| formula | space group | system | theory | remark | isotropic hf interaction constant a of ⁶⁹Ga [MHz] | axial hyperfine coupling constant b of ⁶⁹Ga (with A∥ = a + 2b) [MHz] |
|---|---|---|---|---|---|---|
| wurtzite GaN | P63mc | pair made of a Zn-for-Ga substitution and a N monovacancy, charge +1, spin 1/2, about Cs symmetry, nucleus: Ga with 3 N at 1.90 Å, with the most spin, mean of 2 alike | DD-PBE0 on HSE06 geometries | this charge is never the stable one; the isotropic part lacks core polarization | 146 | 33.9 |